Compound & Case & Theory & Remark & Result \\
\hline
Sr/Ge co-substituted wurtzite AlN with cation-site fractions of 12.5% Sr and 12.5% Ge & stress-free, one quasi-random Al36Sr6Ge6N48 cell, single domain & r2SCAN+rVV10 & not checked against measurements & e33 piezoelectric coefficient 1.14 C/m²; e31 piezoelectric coefficient -0.43 C/m²; e15 piezoelectric coefficient -0.38 C/m²; effective piezoelectric stress coefficient e$_{31}$,f of a clamped film -0.79 C/m² \\
wurtzite-type AlN with indium substituted on 16.7% of the cation sites & (0001) film at +3% biaxial strain, one quasi-random Al40In8N48 cell, single domain & r2SCAN & not checked against measurements & e33 piezoelectric coefficient 1.89 C/m²; e31 piezoelectric coefficient -0.40 C/m²; e15 piezoelectric coefficient -0.15 C/m²; effective piezoelectric stress coefficient e$_{31}$,f of a clamped film -1.06 C/m² \\
wurtzite-type Al$_{0.67}$Sc$_{0.33}$N with yttrium substituted on 16.7% of the cation sites & stress-free, one quasi-random Al24Sc16Y8N48 cell, single domain & r2SCAN & not checked against measurements & e33 piezoelectric coefficient 2.81 C/m²; e31 piezoelectric coefficient -0.79 C/m²; e15 piezoelectric coefficient -0.23 C/m²; effective piezoelectric stress coefficient e$_{31}$,f of a clamped film -2.89 C/m² \\
polar orthorhombic (Pca21) HfO2 with Y on 6.25% of the cation sites and Ta on 6.25% of the cation sites & (001) film at -2% biaxial strain, one quasi-random Hf28Y2Ta2O64 cell, single domain, axis 1 the long one and 3 along the polarization as counted from fluorite & r2SCAN+rVV10 & not checked against measurements & e33 piezoelectric coefficient -0.84 C/m²; e31 piezoelectric coefficient -0.92 C/m²; e32 piezoelectric coefficient -1.47 C/m²; e15 piezoelectric coefficient -0.02 C/m²; e24 piezoelectric coefficient 0.82 C/m² \\
wurtzite Al$_{0.75}$Sc$_{0.25}$N with Mg on 2.08% of the cation sites and O on 2.08% of the anion sites & stress-free, one quasi-random Al35Sc12MgN47O cell, single domain & r2SCAN & not checked against measurements & e33 piezoelectric coefficient 2.22 C/m²; e31 piezoelectric coefficient -0.71 C/m²; e15 piezoelectric coefficient -0.27 C/m²; effective piezoelectric stress coefficient e$_{31}$,f of a clamped film -1.87 C/m² \\
o-Hf$_{0.25}$Zr$_{0.75}$O$_{2}$ (Pca2₁, polar) & stress-free, one quasi-random Zr24Hf8O64 cell, single domain, axis 1 the long one and 3 along the polarization as counted from fluorite & PBEsol & not checked against measurements & e33 piezoelectric coefficient -1.50 C/m²; e31 piezoelectric coefficient -1.55 C/m²; e32 piezoelectric coefficient -1.69 C/m²; e15 piezoelectric coefficient -0.25 C/m²; e24 piezoelectric coefficient 0.75 C/m² \\
wurtzite AlN with Ti on 2.08% of the cation sites and C on 2.08% of the anion sites & stress-free, one quasi-random Al47TiCN47 cell, single domain & HSE06 & not checked against measurements & e33 piezoelectric coefficient 1.56 C/m²; e31 piezoelectric coefficient -0.59 C/m²; e15 piezoelectric coefficient -0.30 C/m²; effective piezoelectric stress coefficient e$_{31}$,f of a clamped film -1.06 C/m² \\
Sc- and H-doped o-HfO$_{2}$ (Pca2₁), Sc on 3.12% of cation sites and H on 1.56% of anion sites & stress-free, one quasi-random Hf31ScO63H cell, single domain, axis 1 the long one and 3 along the polarization as counted from fluorite & r2SCAN & not checked against measurements & e33 piezoelectric coefficient -1.20 C/m²; e31 piezoelectric coefficient -1.75 C/m²; e32 piezoelectric coefficient -1.42 C/m²; e15 piezoelectric coefficient -0.29 C/m²; e24 piezoelectric coefficient 0.59 C/m² \\
polar Pca2₁ ZrO$_{2}$ with cation-site fractions of 3.12% Sr and 3.12% Mo & stress-free, one quasi-random Zr30SrMoO64 cell, single domain, axis 1 the long one and 3 along the polarization as counted from fluorite & HSE06 & not checked against measurements & e33 piezoelectric coefficient -1.75 C/m²; e31 piezoelectric coefficient -2.87 C/m²; e32 piezoelectric coefficient -1.98 C/m²; e15 piezoelectric coefficient -0.49 C/m²; e24 piezoelectric coefficient 0.56 C/m² \\
wurtzite-type Al$_{0.67}$Sc$_{0.33}$N containing Ti at 6.25% of cation sites and charge-balancing cation vacancies at 2.08% of cation sites & stress-free, one quasi-random Al28Sc16Ti3N48 cell, single domain & PBEsol & not checked against measurements & e33 piezoelectric coefficient 3.50 C/m²; e31 piezoelectric coefficient -0.82 C/m²; e15 piezoelectric coefficient -0.14 C/m²; effective piezoelectric stress coefficient e$_{31}$,f of a clamped film -4.12 C/m² \\
Pca2_1 ZrO$_{2}$:Ce (12.5% of cation sites) with the dopants placed in successive adjacent cation planes perpendicular to the polar phase's c axis & stress-free, Zr28Ce4O64 cell, single domain, axis 1 the long one and 3 along the polarization as counted from fluorite & LDA & not checked against measurements & e33 piezoelectric coefficient -1.93 C/m²; e31 piezoelectric coefficient -0.61 C/m²; e32 piezoelectric coefficient -1.84 C/m²; e15 piezoelectric coefficient 0.00 C/m²; e24 piezoelectric coefficient 0.78 C/m² \\
wurtzite-type GaN with scandium substituted on 16.7% of the cation sites & (0001) film at +2% biaxial strain, one quasi-random Ga40Sc8N48 cell, single domain & r2SCAN & not checked against measurements & e33 piezoelectric coefficient 1.59 C/m²; e31 piezoelectric coefficient -0.31 C/m²; e15 piezoelectric coefficient -0.15 C/m²; effective piezoelectric stress coefficient e$_{31}$,f of a clamped film -0.92 C/m² \\